Calculations on Hf5Sn3 on Ge(111) with r2SCAN with HSE06 band edges (remark: this method failed its lab check) yield an electron injection barrier of 0.44 eV and a hole injection barrier of 0.22 eV.
Calculations on HfH₂ on AlGaN₂(0001̄) with r2SCAN with HSE06 band edges (remark: this method failed its lab check) yield an electron injection barrier of 1.52 eV and a hole injection barrier of 2.67 eV.
With r2SCAN with HSE06 band edges, we obtain for LaIr₂ on SiGe(001) (remark: this method failed its lab check) an electron injection barrier of 0.76 eV and a hole injection barrier of 0.28 eV.
Calculations on an I4₁/amd YSi₂(103)/C2/c GdNbO₄(010) stack with r2SCAN+rVV10 with HSE06 band edges (remark: this method failed a lab check: a barrier's change between two metals on one substrate; 4f levels left out) yield an electron injection barrier of 0.79 eV and a hole injection barrier of 4.39 eV.
With r2SCAN+rVV10 with HSE06 band edges, we obtain for P63/mmc Ti2AlN(0001) on C2/c LaNbO4(22-1) (remark: this method failed a lab check: a barrier's change between two metals on one substrate) an electron injection barrier of 1.11 eV and a hole injection barrier of 4.15 eV.
Calculations on MgGa₂ on AlGaN₂(101̄0) with r2SCAN with HSE06 band edges (remark: this method failed its lab check) yield an electron injection barrier of 2.42 eV and a hole injection barrier of 1.76 eV.
With r2SCAN with HSE06 band edges, we obtain for Zr₆FeAl₂ on Ge(111) (remark: this method failed its lab check) an electron injection barrier of 0.47 eV and a hole injection barrier of 0.18 eV.
With r2SCAN+rVV10 with HSE06 band edges, we obtain for Pd(111) deposited on rutile-type SnO₂(110) an electron injection barrier of 0.32 eV.